Computed values

[r2SCAN meta-GGA] Sr2IrPt3As4 [P-4m2, #115]: occupation n_5d per Ir atom = 8.1, normalized first moment of the occupied Ir 5d projected density of states about EF = -2.74 eV, occupation n_5d per Pt atom = 8.9, normalized first moment of the occupied Pt 5d projected density of states about EF = -3.87 eV, occupation n_4s per As atom = 1.7, normalized first moment of the occupied As 4s projected density of states about EF = -11.82 eV
[r2SCAN meta-GGA] NbFeIrPt [I-4m2]: occupation n_5d per Pt atom = 8.8, normalized first moment of the occupied Pt 5d projected density of states about EF = -4.22 eV